Formula & Symmetry & Functional & Remark & Result \\
\hline
ZrN on CdTe(110) & - & r2SCAN with HSE06 band edges & this method failed a lab check: a barrier's change between two contacts on one III–V crystal; this method failed a lab check: a barrier's change between two nitrides or other such compounds on Si or Ge & ΦBn 0.107 eV; ΦBp 1.14 eV \\
Pm-3m CoGa(110) on Fm-3m Au(110) & - & r2SCAN+rVV10 & - & interface separation energy 2.94 J/m^2; minimum interfacial distance 2.63 Å; work function of CoGa minus that of Au -0.0205 eV \\
orthorhombic Pt3Ge2 (100)/orthorhombic Ta5B6 (010) & - & r2SCAN+rVV10 & - & minimum interfacial distance 2.04 Å \\
Pm-3m HoTl(110) on Ima2 Ca2Al2O5(010) & - & r2SCAN+rVV10 & - & minimum interfacial distance 2.21 Å; interface dipole potential step ΔV 0.363 eV \\
C49 ZrSi2 (021) contact to monoclinic Ba2Bi2O5 (10-1) & - & r2SCAN+rVV10 with HSE06 band edges & this method failed a lab check: a barrier's change between two metals on one substrate & ΦBn 0.750 eV; ΦBp 1.98 eV \\
Fm-3m Na2S(110) on F-43m BAs(110) & - & r2SCAN+rVV10 & - & interface separation energy 0.787 J/m^2; minimum interfacial distance 1.98 Å; interface dipole potential step ΔV -2.46 eV \\
bcc Ta (111) contact to trigonal AgScSe2 (10-12) & - & r2SCAN+rVV10 with HSE06 band edges & this method failed a lab check: a barrier's change between two metals on one substrate & ΦBn 0.386 eV; ΦBp 0.964 eV \\
Si (110) contacted by Cu & - & DFT-r2SCAN & - & interface energy E_int 0.858 J/m^2 \\
Ga2(HPO3)3 & P63/m & DFT-r2SCAN & - & mass per unit volume 3.18 g/cm3; energy relative to competing phases -9 meV atom⁻¹; cohesion energy 4.69 eV atom⁻¹ \\
orthorhombic NiGe (001) contact to rhombohedral CaPdF6 (01-12) & - & r2SCAN+rVV10 with HSE06 band edges & this method failed a lab check: a barrier's change between two metals on one substrate & ΦBn 0.621 eV; ΦBp 3.81 eV \\
orthorhombic Cs2Se3 (110)/triclinic HfZrO4 (101) [baddeleyite (-101)], coincidence cell 2 & - & r2SCAN+rVV10 & - & interface separation energy 0.595 J/m^2; minimum interfacial distance 2.74 Å; interface dipole potential step ΔV -0.864 eV \\
tetragonal AlInP2 (100) [zincblende (110)]/monoclinic LaVO4 (010), coincidence cell 2 & - & r2SCAN+rVV10 & - & interface separation energy 0.971 J/m^2; minimum interfacial distance 1.70 Å; interface dipole potential step ΔV 1.04 eV \\